Simulation summary

## 2H-MoS$_2$ (P6$_3$/mmc), Ti interstitial (Ti$_{i}$)
r²SCAN+rVV10 with HSE06 band edges results
remark: a lower state may be missing
minimum stable charge q$_{min}$: 0.00 e